Simulation summary

We ran transition-state theory on rev-vdW-DF2//r2SCAN+rVV10 (no better than guessing on published processes) on the initial uptake of (diisopropylamino)silane after the inhibitor butanethiol (100 Pa; a layer with a one-molecule gap in each cell wherever it stays) on bare Cu(111) as against amorphous SiO2 with 4.1 × 10¹⁴ OH/cm² (precursor at 10 Pa) (remark: this method missed its lab check on sticking probabilities; first steps on ideal surfaces, not a film's selectivity; one patch of a glass that a learned potential made; the reference surface relaxed to a lower form; the slab has a lower form; this approach missed its lab check on selectivity; uptake on Cu(111) may be too high) and found that its log10(R_Cu(111)/R_SiO2) for uptake at 150 °C is -27.5 and its log10(R_Cu(111)/R_SiO2) for uptake at 250 °C is -22.4.